Calculated properties

Al3CrZn2O8 in R-3m, Co_Cr center, 1-in-4 replacement; PBEsol; net spin moment of the cell: 9 μB; largest spin moment on one atom: 2.512 μB
Sr7Ba2 in P-31m, V_Ba^{0} center, calculated in a cell of 27 atoms; r2SCAN (remark: doubtful: the moment doesn't fit the electron count, so bands are partly filled on this k-mesh); net spin moment of the cell: 8.5 μB; largest spin moment on one atom: 0.402 μB
Cs3LaI6 in P42/m, Sr substituting for La, 1 in 4; r2SCAN; net spin moment of the cell: 1 μB; largest spin moment on one atom: 0.166 μB
shcherbinaite (V2O5), Fe_V center, 1-in-8 replacement; TM; net spin moment of the cell: 3 μB; largest spin moment on one atom: 1.912 μB
Nb2Cu3O8 in P-1, Ru_Cu center (site 1 of 2), 1-in-6 replacement; r²SCAN+D3(BJ) (remark: not the ground state); net spin moment of the cell: 5 μB; largest spin moment on one atom: 1.102 μB
M-type GdTaO4 in C2/c, Sc substituting for Gd, 1 in 4; N12; net spin moment of the cell: 21 μB; largest spin moment on one atom: 6.751 μB
AlMn in Pm-3m, As_Al center, 1-in-16 replacement; HSE06 (remark: doubtful); net spin moment of the cell: 57.6 μB
Mn3Cr3O8 in C2/m, vanadium dopant on a Cr site (site 1 of 2), 1-in-6 replacement; PBEsol (remark: not the ground state; doubtful: the moment doesn't fit the electron count, so bands are partly filled on this k-mesh); net spin moment of the cell: 44.01 μB; largest spin moment on one atom: 3.966 μB
Ga2MnO4 in I-4, Pb_Ga center (site 2 of 2), 1-in-10 replacement; SCAN+rVV10; net spin moment of the cell: 24 μB; largest spin moment on one atom: 4.448 μB
Rb2Cu2STe in Amm2, neutral Cu-on-Te antisite, 36-atom cell; PBEsol; net spin moment of the cell: 1 μB; largest spin moment on one atom: 0.101 μB
ordered Sc0.5In0.5N in P3m1, Ge_Sc center (site 1 of 3), 1-in-9 replacement; LDA (remark: doubtful); net spin moment of the cell: 0.113 μB; largest spin moment on one atom: 0.034 μB
TaTlF6 in Fm-3m, Zr_Ta center, 1-in-4 replacement; PBEsol (remark: doubtful); net spin moment of the cell: 0.408 μB; largest spin moment on one atom: 0.079 μB
Al5InAs4Sb2 in P3m1, Sn_Al center (site 4 of 5), 1-in-20 replacement; HSE06 (remark: doubtful); net spin moment of the cell: 0.000 μB; largest spin moment on one atom: 0.000 μB
Ir3Cr in Pm-3m, Ge_Cr center, 1-in-8 replacement; PBEsol (remark: doubtful); net spin moment of the cell: 7.277 μB
ThBaP2O8 in C2/c, Ge_P center, 1-in-8 replacement; r2SCAN; net spin moment of the cell: 1 μB; largest spin moment on one atom: 0.595 μB
HgNaCsTe2 in C2/m, As_Te center, 1-in-12 replacement; mTASK; net spin moment of the cell: 1 μB; largest spin moment on one atom: 0.409 μB
Lu2Y2La2O9 in P-3m1, Hf_Y center, 1-in-6 replacement; SCAN+rVV10; net spin moment of the cell: 1 μB; largest spin moment on one atom: 0.130 μB
GeS2 in P42/nmc, Bi_Ge center, 1-in-8 replacement; r²SCAN+D3(BJ); net spin moment of the cell: 1 μB; largest spin moment on one atom: 0.191 μB
Rb2NaInF6 in Fm-3m, Mn substituting for Na, 1 in 4; PBEsol (remark: doubtful: the moment doesn't fit the electron count, so bands are partly filled on this k-mesh); net spin moment of the cell: 5.407 μB; largest spin moment on one atom: 4.359 μB
In7P3As4 in R3, Si_P center, 1-in-6 replacement; vdW-DF-cx (remark: doubtful); net spin moment of the cell: 0.082 μB; largest spin moment on one atom: 0.015 μB
InSb in P3m1, Se substituting for In, 1 in 18; CAM-B3LYP; net spin moment of the cell: 1 μB; largest spin moment on one atom: 0.064 μB
chalcopyrite-type ZnSiP2, Rh_Si center, 12.5% Rh-doped; vdW-DF-cx+U (remark: doubtful: the moment doesn't fit the electron count, so bands are partly filled on this k-mesh); net spin moment of the cell: 0.813 μB; largest spin moment on one atom: 0.243 μB
InGeI3 in Cmcm, V_I^{0} center (site 2 of 2), calculated in a cell of 30 atoms; AM05 (remark: doubtful: the moment doesn't fit the electron count, so bands are partly filled on this k-mesh); net spin moment of the cell: 0.500 μB; largest spin moment on one atom: 0.032 μB
ordered SnS1.6Se0.4 in P-3m1, Br_S center (site 3 of 4), 1-in-24 replacement; r²SCAN+D3(BJ) (remark: doubtful: the moment doesn't fit the electron count, so bands are partly filled on this k-mesh); net spin moment of the cell: 0.520 μB; largest spin moment on one atom: 0.047 μB